Calculated properties

With PBEsol on HSE06 geometries, we obtain for a vacancy–Sn defect pair (Va(Zn)–Sn(Zn)) in B4 zinc oxide (charge +2, spin 1, about Cs symmetry, nucleus: Zn with 4 O at 1.97 to 1.98 Å, 3.55 Å from the atom with the most spin, mean of 2 alike) a C_Q(⁶⁷Zn) of -0.63 MHz and a net unpaired spin inside the atomic Voronoi polyhedron of 0.005 electrons.